At the ωB97M-V//r²SCAN+rVV10 level, the etch step *Hf + *OH + HCl(g) → *Hf-Cl + H2O(g) (HCl turning OH into H2O) on amorphous HfO2 surface with 6.7 OH nm⁻² (surface area of 1.19 nm² per cell) (remark: not checked against measurements; one patch of a glass that a learned potential made) shows an overall reaction energy, separated reactants to separated products of 0.64 eV, a reaction energy from the separated reactants to the separated products, at the best site found of -0.71 eV and a ΔE_rxn (separated reactants → adsorbed products, before desorption) of -0.55 eV.

According to rev-vdW-DF2, the reaction SiH2I2* → SiH2I* + I* on Si-terminated MnP-type RhSi(011) (axes b < a < c) precovered with 4.4 PF3 per nm² (1.58 nm² cell) (remark: not checked against measurements) has an energy change of the surface reaction, each species adsorbed on its own of -0.33 eV.

According to RPBE//r²SCAN+rVV10, the reaction Si2Cl6 → SiCl3* + SiCl3* (dissociative adsorption; SiCl3 = trichlorosilyl) on bare GaAs(110) (1.35 nm² cell) (remark: not checked against measurements) has an overall reaction energy, from the separated reactants to the product of 0.41 eV.

According to RPBE//r²SCAN+rVV10, the reaction H* + H* → H2(g) (recombinative desorption) at two bonded surface atoms (In-H and N-H) on otherwise clean InN(10-10) surface (A = 1.61 nm² per surface cell) (remark: not checked against measurements) has a net reaction energy to the desorbed, separated products of 1.62 eV, a surface reaction energy excluding product desorption of 1.66 eV and a desorption energy of the gaseous product of -0.04 eV.

At the optB88-vdW//rev-vdW-DF2 level, the SiH2Cl2* → SiH2Cl* + Cl* reaction on Ru-precovered (16.5 Ru/nm²) RuSi(110) of CsCl type with Ru/Si termination (in-plane cell area 0.97 nm²) (remark: not checked against measurements; the program warned about an electronic state; an adsorbed state may be short-lived; it may split as it lands; the surface itself rearranges) shows an energy change of the surface reaction, each species adsorbed on its own of -2.11 eV.

According to r²SCAN on r²SCAN+rVV10 geometries, the reaction B-C + CH3OH → B-OCH3 + H-C of one molecule with one B-C bond in a-SiBCN containing 8 at.% H (Si28B24N54C8H10 cell) (one representative reaction site, r(B–C) = 1.55 Å, first shell of attacked B: 2 N + 1 C, of leaving C: 2 B + 2 Si, at 99°, 111° and 118° from the C–B bond) (remark: the same calculation in r2SCAN+rVV10 missed its lab check on reaction energies; the glass is a bond-switching model; this glass's gap and easiest reactions may be those of defects) has an energy of reaction from the separated gas molecule and glass, negative when energetically favored of 0.36 eV.

According to optB88-vdW//rev-vdW-DF2, SiBr2Cl2(ads) → SiBr2Cl(ads) + Cl(ads) on HfSi(210) (Si termination, b < c < a setting) (remark: not checked against measurements) has an energy change of the surface reaction, each species adsorbed on its own of -2.38 eV.

At the RPBE//rev-vdW-DF2 level, the reaction SiBr2CH3* → SiBrCH3* + Br* on Si-terminated hexagonal MoSi2(10-11) (remark: not checked against measurements; the surface itself rearranges) shows an energy change of the surface reaction, each species adsorbed on its own of -0.47 eV.

According to r²SCAN+rVV10, the reaction F* + H* → HF(g) (recombinative desorption) at two top atoms that face each other across a trough (Ge-F and Ge-H) on H/Si(110) surface, H-covered everywhere but the reaction site (A = 1.25 nm² per surface cell) (remark: not checked against measurements) has a net reaction energy to the desorbed, separated products of 2.11 eV, a surface reaction energy excluding product desorption of 1.90 eV and a desorption energy of the gaseous product of 0.21 eV.

At the RPBE//rev-vdW-DF2 level, the reaction Ir(CO)3* → Ir(CO)2* + CO* on Ir(100) (remark: this method puts whole depositions too far uphill) shows an energy change of the surface reaction, each species adsorbed on its own of -0.46 eV.

At the HSE06-D3(BJ)//r²SCAN+rVV10 level, the etch step (*Si)2(*SiH)Si• + Br2(g) → (*Si)2(*SiH)SiBr + Br(g) (the dangling bond taking Br from Br2) on Si(100)-(2×1), with one H on each dimer atom (1.18 nm² cell) (remark: not checked against measurements; without the halogen atom's spin-orbit coupling) shows an overall reaction energy (isolated reactants to isolated products) of -1.51 eV.

At the r²SCAN+rVV10//rev-vdW-DF2 level, the reaction Ni(Me-amd)* → Ni* + Me-amd* on Si-terminated NiSi2(111) precovered with 5.2 Cl per nm² (1.15 nm² cell, Me-amd: N,N'-dimethylacetamidinate) (remark: this method puts whole depositions too far uphill) shows an energy change of the surface reaction, each species adsorbed on its own of -0.21 eV.